Calculated properties

amorphous In-Ga-Zn oxide (In:Ga:Zn = 3:1:2), Zn atom (neighbours O at 1.93, 1.99, 2.09 and 2.11 Å; nearest metal In at 3.00 Å), defect-free, quenched sample 7; HSE06 ΔSCF on r²SCAN geometries (remark: not checked against measurements; a learned potential made the glass); Zn 2p XPS binding energy shift vs. the mean over Zn atoms in the defect-free film: 0.00 eV
amorphous indium-zinc oxide (1:3 In:Zn), Zn atom (neighbours O at 1.93, 1.95 and 2.00 Å; H at 1.69 Å; nearest metal Zn at 2.85 Å; 1.69 Å from the defect) at an O vacancy holding one H (charge +1; as H on metal; the missing O was bonded to 2 In and 2 Zn; nearest metals Zn at 1.8 Å, In at 2.2 Å, In at 2.4 Å, Zn at 2.6 Å and Zn at 3.0 Å); r²SCAN ΔSCF (remark: not checked against measurements; a learned potential made the glass; without the cell's charged background, about 0.2 eV higher per unit of positive charge); Zn 2p XPS binding energy shift vs. the mean over Zn atoms in the defect-free film: 0.29 eV
amorphous HfO2 on amorphous InGaZnO4, Zn atom (bonded to 4 O at 1.92 to 1.98 Å; 6.3 Å into the amorphous InGaZnO4 from the interface) in a stack; PBEsol ΔSCF on HSE06 geometries (remark: atoms' shifts narrowly missed their lab check; one small model of the interface); ΔEB(Zn 2p) referenced to the average line position inside the a-InGaZnO4 layer: -0.21 eV; initial-state component of the zinc 2p chemical shift from the mean peak position inside the amorphous InGaZnO4: -0.08 eV; core-hole screening contribution to the Zn 2p shift with respect to the average line in the interior of the amorphous InGaZnO4: -0.13 eV
amorphous In-Zn oxide (In:Zn = 2:1), nearest metal to an H on metal at interstitial H (charge -1); HSE06 ΔSCF on r²SCAN geometries (remark: not checked against measurements; a learned potential made the glass; without the cell's charged background, about 0.2 eV higher per unit of positive charge; most sites probably have a lower form); average Zn 2p binding energy shift for 4 sites occupied by Zn, with respect to the Zn average in the defect-free film: -0.07 eV; min. ΔBE(Zn 2p) (4 Zn sites, vs. mean Zn BE of the defect-free film): -0.31 eV; highest Zn 2p core-level shift among 4 Zn sites, relative to the mean Zn 2p binding energy of the defect-free film: 0.16 eV
w-aluminum nitride, zinc–vacancy defect pair (ZnAl–VN), charge 0, atom: Zn with 3 N at 2.02 Å, part of the defect; r²SCAN ΔSCF (remark: such values missed their lab check, which had only other elements); Zn 2p core-level binding energy shift relative to substitutional Zn on the Al site in charge state -1: 1.00 eV; initial-state term of ΔEB(Zn 2p) (reference: Zn on the Al site, defect charge -1): 1.34 eV; final-state relaxation contribution to the Zn 2p BE shift (reference: Zn on the Al sublattice at charge -1): -0.34 eV
amorphous InGaZnO4 generated with a cooling rate of 270 K/ps, Zn atom (neighbours O at 1.96, 2.00 and 2.06 Å; H at 1.59 Å; nearest metal In at 3.05 Å; 1.59 Å from the defect) at an O vacancy holding two H (charge 0; as two H on metals; the missing O was bonded to 2 In and 2 Zn; nearest metals Zn at 1.8 Å, Zn at 2.0 Å, In at 2.2 Å, Ga at 3.4 Å and Ga at 3.5 Å); HSE06 ΔSCF on r²SCAN geometries (remark: not checked against measurements; a learned potential made the glass; includes a lasting rearrangement of the glass); Zn 2p XPS binding energy shift vs. the mean over Zn atoms in the defect-free film: 0.04 eV
diamond cubic Si [Fd-3m], Zn on Si's site next to interstitial Cu, charge -1, atom: Zn with 4 Si at 2.27 to 2.44 Å and 1 Cu at 2.30 Å, part of the defect; r²SCAN ΔSCF (remark: such values missed their lab check, which had only other elements; one k-point can split like atoms by about 0.3 eV); Zn 2p core-level binding energy shift relative to substitutional Zn on the Si site in charge state -2: 0.70 eV; initial-state term of ΔEB(Zn 2p) (reference: Zn on the Si site, defect charge -2): 0.66 eV; final-state relaxation contribution to the Zn 2p BE shift (reference: Zn on the Si sublattice at charge -2): 0.04 eV
amorphous Ga-Zn oxide (Ga:Zn = 1:2), Zn atom (neighbours O at 1.91, 1.91 and 2.03 Å; H at 1.71 Å; nearest metal Zn at 2.61 Å; 1.71 Å from the defect) at an O vacancy holding two H (charge 0; as two H on metals; the missing O was bonded to 1 Ga and 3 Zn; nearest metals Zn at 1.6 Å, Ga at 1.9 Å, Zn at 1.9 Å, Zn at 3.0 Å and Zn at 3.2 Å); LAK ΔSCF on r²SCAN geometries (remark: not checked against measurements; a learned potential made the glass); Zn 2p XPS binding energy shift vs. the mean over Zn atoms in the defect-free film: -0.44 eV
amorphous InGaZnO_x (In/Ga/Zn molar ratio 1/1/4), Zn atom (with a share of the trapped electrons; neighbours O at 2.04, 2.11, 2.29 and 2.44 Å; nearest metal Ga at 2.44 Å; 5.19 Å from the defect) at an O vacancy holding one H (charge -1; as H on metal; the missing O was bonded to 2 Ga and 1 Zn; nearest metals Ga at 1.8 Å, Zn at 1.9 Å, Ga at 2.7 Å, Ga at 3.1 Å and Ga at 3.4 Å); LAK ΔSCF on r²SCAN geometries (remark: not checked against measurements; a learned potential made the glass; it may ionize in a larger cell; metals trap two of the electrons, and in HSE06 such forms are almost never as stable as charge +1; without the cell's charged background, about 0.2 eV higher per unit of positive charge); Zn 2p XPS binding energy shift vs. the mean over Zn atoms in the defect-free film: -0.33 eV
amorphous indium-zinc oxide (1:2 In:Zn), Zn atom (with a share of the trapped electrons; neighbours O at 1.95, 1.96 and 2.07 Å; nearest metal In at 2.58 Å; 3.04 Å from the defect) at interstitial H (charge -1; as a hydroxyl; nearest metals Zn at 2.3 Å, Zn at 2.4 Å, Zn at 2.5 Å, In at 2.8 Å and Zn at 3.0 Å); r²SCAN ΔSCF (remark: not checked against measurements; a learned potential made the glass; metals trap two of the electrons, and in HSE06 such forms are almost never as stable as charge +1; without the cell's charged background, about 0.2 eV higher per unit of positive charge); Zn 2p XPS binding energy shift vs. the mean over Zn atoms in the defect-free film: 0.01 eV
amorphous gallium-zinc oxide (1:5 Ga:Zn), Zn atom (neighbours O at 1.91, 1.97, 2.00 and 2.13 Å; nearest metal Ga at 2.74 Å; 2.55 Å from the defect) at interstitial H (charge +1; as a hydroxyl; nearest metals Zn at 2.4 Å, Zn at 2.5 Å, Zn at 2.5 Å, Zn at 2.6 Å and Zn at 2.6 Å); r²SCAN ΔSCF (remark: not checked against measurements; a learned potential made the glass; without the cell's charged background, about 0.2 eV higher per unit of positive charge); Zn 2p XPS binding energy shift vs. the mean over Zn atoms in the defect-free film: 0.32 eV
amorphous InGaZnO_x (In/Ga/Zn molar ratio 2/2/1), Zn atom (with a share of the trapped electrons; neighbours O at 1.95, 2.12 and 2.29 Å; nearest metal Zn at 2.50 Å; 2.57 Å from the defect) at interstitial H (charge -1; as a hydroxyl; nearest metals Ga at 2.4 Å, Zn at 2.6 Å, Zn at 2.6 Å, In at 2.8 Å and Ga at 2.9 Å); LAK ΔSCF on r²SCAN geometries (remark: not checked against measurements; a learned potential made the glass; it may ionize in a larger cell; metals trap two of the electrons, and in HSE06 such forms are almost never as stable as charge +1; without the cell's charged background, about 0.2 eV higher per unit of positive charge); Zn 2p XPS binding energy shift vs. the mean over Zn atoms in the defect-free film: -0.25 eV
amorphous InGaZnO_x (In/Ga/Zn molar ratio 3/1/1), Zn atom (neighbours O at 1.97, 2.00 and 2.00 Å; H at 1.76 Å; nearest metal In at 3.08 Å; 1.76 Å from the defect) at an O vacancy holding two H (charge +2; as one H on metal and a hydroxyl; the missing O was bonded to 1 In and 3 Zn; nearest metals In at 2.0 Å, Zn at 2.1 Å, Zn at 2.3 Å, Zn at 2.8 Å and Zn at 3.1 Å); r²SCAN ΔSCF (remark: not checked against measurements; a learned potential made the glass; without the cell's charged background, about 0.2 eV higher per unit of positive charge); Zn 2p XPS binding energy shift vs. the mean over Zn atoms in the defect-free film: 0.57 eV
amorphous Al2O3 on an amorphous InGaZn4O7 substrate, Zn atom (bonded to 4 O at 1.90 to 2.16 Å and 1 Zn at 2.69 Å; 4.4 Å from the defect's centre; 4.4 Å into the amorphous InGaZn4O7 from the interface) at C on O's site with added H (charge +4; spin moment 1 μB; 1.6 Å into the amorphous InGaZn4O7 from the interface) in a stack; r²SCAN ΔSCF on HSE06 geometries (remark: atoms' shifts narrowly missed their lab check; one small model of the interface; the mean of any spin-split line; includes a wider rearrangement of the stack; a lower structure may be missing); Zn 2p core-level shift relative to the same atom in the defect-free structure: 1.25 eV
amorphous indium-zinc oxide (1:5 In:Zn), Zn atom (neighbours O at 1.97, 2.11, 2.21 and 2.41 Å; H at 1.62 Å; nearest metal Zn at 2.70 Å; 1.62 Å from the defect) at interstitial H (charge -1; as H on metal; nearest metals Zn at 1.6 Å, In at 2.1 Å, Zn at 2.6 Å, Zn at 3.2 Å and Zn at 3.2 Å); HSE06 ΔSCF on r²SCAN geometries (remark: not checked against measurements; a learned potential made the glass; usually not the lowest form at this charge; without the cell's charged background, about 0.2 eV higher per unit of positive charge); Zn 2p XPS binding energy shift vs. the mean over Zn atoms in the defect-free film: 0.64 eV
amorphous Ga-Zn oxide (Ga:Zn = 5:1), Zn atom (neighbours O at 1.92, 1.94, 2.03 and 2.08 Å; nearest metal Ga at 3.07 Å), defect-free, quenched sample 2; LAK ΔSCF on r²SCAN geometries (remark: not checked against measurements; a learned potential made the glass); Zn 2p XPS binding energy shift vs. the mean over Zn atoms in the defect-free film: -0.13 eV